With CHGNet 0.3.0 (machine-learned potential), we obtain for RbCdCl2Br in P4/mmm (+2% uniaxial strain along [001]) a ΔE vs. the undeformed cell of 1.021 meV atom⁻¹ and a stress along the uniaxial loading direction (positive for tension) of 0.472 GPa.